When the gas-phase ligand exchange Nb(CH3O)5 + Zn(C2H5)2 → Nb(C2H5)(CH3O)4 + Zn(C2H5)(CH3O) is calculated with ωB97M-V//ωB97X-D3(BJ) (remark: not checked against measurements), the molar reaction enthalpy ΔrH at T = 298 K is 67.7 kJ/mol, the ΔG of reaction at 100 °C and 1 bar is 64.4 kJ/mol, the ΔG of reaction at 200 °C and 1 bar is 63.7 kJ/mol, the ΔG of reaction at 300 °C and 1 bar is 63.0 kJ/mol and the ΔG of reaction at 400 °C and 1 bar is 62.4 kJ/mol.
When the dissociation SiHCl3* → SiHCl2* + Cl* on the mixed Ru/Si-terminated RuSi(110) surface (CsCl structure) precovered with 2.1 tmm per nm² (0.97 nm² cell, tmm: trimethylenemethane) is calculated with harmonic transition-state theory on r2SCAN+rVV10//rev-vdW-DF2 (remark: the same calculation in rev-vdW-DF2 missed its lab check on clean surfaces' barriers; it may split as it lands), the log10(kf/s⁻¹) at 200 °C is 5.0, the log10(kf/s⁻¹) at 300 °C is 6.2 and the log10(kf/s⁻¹) at 400 °C is 7.1.
We ran r²SCAN on a Ga vacancy with added H near the interface of SiO2 on the polar faces of GaN (3.3 Å into the GaN from interface 1, the Ga face, (0001), of GaN against SiO2) (remark: one site in one model; not checked against measurements) and found that its detachment energy of hydrogen as a free atom, with the charge state staying at 0 is 4.75 eV, its detachment energy of hydrogen as a free atom, with the charge state staying at -1 is 4.81 eV, its detachment energy of hydrogen as a free atom, with the charge state staying at -2 is 4.76 eV, its energy gain on capture of a neutral H atom from vacuum (Fermi level at the centre of the GaN gap, positive if exothermic) is 4.80 eV and its H removal energy referenced to the free atom at EF = Ev + Eg of GaN (positive if bound) is 4.08 eV.
When the etch step *Pd + *Br → PdBr(g) (the Pd is an adatom, and takes Br from the terrace) on Pd(111) with its terrace covered by 1.0 Br per nm² (1.05 nm² cell) is calculated with rev-vdW-DF2//r2SCAN+rVV10 (remark: not checked against measurements; its electronic state is in doubt), the surface reaction energy before product desorption is 0.02 eV.
We ran r2SCAN+rVV10 on a single Fe adatom on Si(100)-(2×1), with one H on each dimer atom (remark: the adatom is metastable, as it's lower once it enters or rearranges the surface; it lies within the top layers, so is no ordinary adatom) and found that its shortest distance to an Si atom at the most stable adsorption site is 2.15 angstrom, its adsorption height at the most stable site, measured from the clean surface's topmost atom is -1.69 angstrom, its atoms-in-molecules (AIM) charge at the lowest-energy site is -0.34 e and its absolute Hirshfeld spin moment of the adatom at its most stable site is 1.49 μB.
When the band of the O-H stretch of OH bonded to Hf (the 3rd highest in wavenumber of 3 such; one mode per cell) at the reacting site before the step Hf-O-H* + Hf(NMe2)4 → Hf-O-Hf(NMe2)3* + HNMe2 (earlier: HfCl4 binds at O-H and loses Cl as HCl, then H2O replaces the grafted group's Cl with OH, releasing HCl (three times)) on α-cristobalite SiO2(101) surface with 4.9 single silanol groups per nm² (1.6 nm² cell) is calculated with rev-vdW-DF2, the average length of the stretching bonds is 0.973 angstrom.
We ran BEEF-vdW on rev-vdW-DF2 geometries on an ordered monolayer of the phosphonic acid C11H26NO3P (R-PO(OH)2 → RPO3H* + H*, R = 11-aminoundecyl, H* on a surface anion) on pristine AlN(10-10) (3.24 molecules per nm², 1 per cell) (remark: this kind of calculation missed its lab check; such changes were mostly too negative; protons moved, so the layer isn't quite the equation's product) and found that its change in work function after coating, taken as the vacuum-level step with band bending neglected is 0.22 eV.
We ran harmonic transition-state theory on r2SCAN+rVV10//rev-vdW-DF2 on Rh(COD)(Cp)(ads) → Rh(cyclo[CH2CH2CHCHCH2CHCHCH])(Cp)(ads) + H(ads) on Rh(100) (cod: 1,5-cyclooctadiene) (remark: the same calculation in rev-vdW-DF2 missed its lab check on barriers; an adsorbate's ring lies on the surface, and has nearly left its metal) and found that its log10 of the reverse rate coefficient in s⁻¹ per surface site at 300 °C, for unit coverages of the reacting species is -15.6.
We ran LAK on r2SCAN geometries on an In atom (bonded to 6 O; 3.97 Å from the defect) at an O vacancy holding one H (charge +1; as H on metal; the missing O was bonded to 2 In and 1 Ga; nearest metals Ga at 1.7 Å, In at 2.4 Å, In at 2.6 Å, In at 3.3 Å and In at 3.6 Å) in amorphous In-Ga-Zn oxide (In:Ga:Zn = 4:1:1) (remark: such values missed their lab check, which had only other elements; a learned potential made the glass) and found that its ¹¹⁵In quadrupolar coupling constant C_Q is 279 MHz.
When the band of the O-H stretch of OH bonded to two Hf (one mode per cell) at the reacting site after the step O-MoF5* + H2O → O-MoF4(OH)* + HF (earlier: MoF6 binds at O-H and loses F as HF) on hydroxylated m-HfO2(-111) with 2.3 terminal and 2.3 bridging OH groups per nm² (1.3 nm² cell) is calculated with rev-vdW-DF2 (remark: such values missed their lab check in r2SCAN+rVV10; other bonds also changed, which the equation doesn't show; the product may have lower forms), the harmonic normal-mode frequency is 3704 cm^-1.
When the recoil ejection of NH from the surface of amorphous Si2N2O terminated by 1.7 NH2, 3.4 OH and 3.4 NH per nm² (kick along the outward normal to the group NH as a whole, which has 2 N-Si bonds to the surface and whose N lies 1.94 Å below the highest atom, 1.18 nm² cell at 0 K, one trajectory after a recoil of 10.66 eV) is calculated with r2SCAN molecular dynamics (remark: a learned potential made the glass), the largest force drawing NH back toward the surface is 8.48 eV/Å, the outward z-displacement of NH at the point of maximum force is 0.79 angstrom, the NH desorption angle, measured from the normal as it comes clear is 27 degrees, the lateral center-of-mass kinetic energy of NH upon detachment from the surface is 0.24 eV, the kinetic energy of NH in its center-of-mass frame as it clears the surface is 0.65 eV and the lattice kinetic energy as the departing NH clears the slab is 1.93 eV.
We ran rev-vdW-DF2 on an ordered monolayer of the amine C8H19N (R-NH2 → RNH2*, R = octyl) on bare (010) facet of the β polymorph of Ga2O3 (4.37 molecules per nm², 3 per cell) (remark: this kind of calculation missed its lab check; includes a rearrangement of the surface) and found that its monolayer thickness (top atom of the uncoated surface to top atom of the molecules, excluding H) is 9.5 angstrom.